DFT results

We ran LDA on Ni<sub>3</sub>In<sub>2</sub>Se<sub>2</sub> shandite (at a pressure of 4 GPa) and found that its density of states within about 0.2 eV of the Fermi level is 0.527 states/eV per atom.
We ran PET-OMAD-S (machine-learned potential) on Ta<sub>6</sub>PtAg (Pm-3) and found that its bulk modulus is 206 GPa.